Calculated properties

wurtzite indium mononitride, W replacing In (W_In), in the q = +3 charge state by r2SCAN => W-N bond length (4 nearest N atoms) 1.90 Å, harmonic tungsten–nitrogen stretch constant for the 4 closest nitrogen atoms 19.9 eV/Å²